Calculated properties

According to PBEsol on r2SCAN+rVV10 geometries, the TiN/Al₀.₆₇Sc₀.₃₃N/TiN stack in short circuit ((0001)-oriented wurtzite film, Ti-terminated (111) electrodes) (8 cation planes thick, ordered alloy with zigzag chains of the rarer cation, rock-salt TiN strained to fit the film, single domain, with 1/3 F added for each outermost cation at its top interface, polarized toward the top interface) (remark: not checked against measurements; the electrode is strained by up to 5.6%) has a change in conduction band offset at the top electrode relative to the stoichiometric interface of -0.50 eV.
At the r2SCAN level, silicon(IV) oxide (SiO₂) [P4₁2₁2] (low cristobalite, [110] uniaxial tensile loading, transverse and shear stresses relaxed) (remark: past the first instability in r2SCAN) shows an ε_trans along [001] at ε_axial = +7.5% of 1.7 %, an ε_trans along [001] at ε_axial = +10% of 2.5 %, an ε_trans along [001] at ε_axial = +12.5% of 3.3 %, an ε_trans along [001] at ε_axial = +13.1% of 3.5 %, an ε_trans along [001] at ε_axial = +13.8% of 3.7 % and an ε_trans along [001] at ε_axial = +14.4% of 3.6 %.
According to HSE06 ΔSCF, a Si atom (bonded to 3 O at 1.66 to 1.71 Å and 1 Si at 2.48 Å; 1.3 Å from the defect's centre; 5.4 Å into the amorphous SiO2 from the interface) at an O vacancy (charge 0; 5.4 Å into the amorphous SiO2 from the interface) in a stack of SiO₂-covered 4H-SiC(11̄00) (remark: atoms' shifts narrowly missed their lab check; one small model of the interface; the frozen core made Si's shifts 12% too large in test molecules) has an EB(Si 2p, with defect) − EB(Si 2p, same atom without defect) of -0.74 eV.
According to r2SCAN, Ta on a Cu site at the Σ5 (310)[001] symmetric tilt grain boundary of θ-phase CuAl₂ (substitutional for Cu in the GB plane, 0.91 nm² per solute) (remark: not checked against measurements; a lower, rearranged form isn't counted) has an impurity segregation energy with respect to a substitutional lattice site in bulk CuAl₂ (negative if bound) of -0.31 eV.
At the rev-vdW-DF2 level, the reaction Rh(acac)(cod)* → Rh(cod)* + acac* on Rh(211) precovered with 5.6 Al per nm² (1.78 nm² cell, acac: acetylacetonate, cod: 1,5-cyclooctadiene) (remark: this method missed its lab check on clean surfaces' barriers; it may split as it lands; no saddle was found on the path) shows an Ea along the proposed path (from the adsorbed reactant) of 0.00 eV.
According to r2SCAN + harmonic transition-state theory, a Ga dangling bond (backed by three As) near the interface of Al2O3 on In0.5Ga0.5As(110) (0.8 Å into the In0.5Ga0.5As from interface 2, the lower (110) face of In0.5Ga0.5As against Al2O3, total charge 0, reaction: Ga-H → bare Ga + H in a nearby bond) (remark: one path at one site in one model; the bonds that change differ from those named; only H's modes are counted; no tunnelling; not checked against measurements) has a forward H/D kinetic isotope effect at 125 °C of 1.8 and a forward H/D kinetic isotope effect at 400 °C of 1.6.
At the DD-RSH-CAM level, a Cd dopant on a Zn site (CdZn) in MgZn₃Se₄ [P4̄3m] (alloy with ordered site occupancies) shows a shortest Cd–Se separation, defect charge 0 of 2.60 Å and a distance of the Cd atom from the lattice site, charge 0 of 0.00 Å.
According to r2SCAN molecular dynamics, one impact of a neutral 15 eV Ar atom on bare MgO(100) (incident along the normal, aimed at a point 0.1 Å from the highest atom, which is O, on a line that passes 0.09 Å from O at the top and 0.10 Å from Mg 2.1 Å below the top, slab at 0 K, depths below the host's highest atom, negative above it) (remark: the total energy wasn't well conserved; one trajectory, not a mean) has an instantaneous projectile kinetic energy (t = 76.3 fs) of 2.45 eV, an instantaneous projectile kinetic energy (t = 94.1 fs) of 3.25 eV, an instantaneous projectile kinetic energy (t = 109.1 fs) of 3.68 eV, an instantaneous projectile kinetic energy (t = 124.1 fs) of 3.79 eV and an instantaneous projectile kinetic energy (t = 139.1 fs) of 3.77 eV.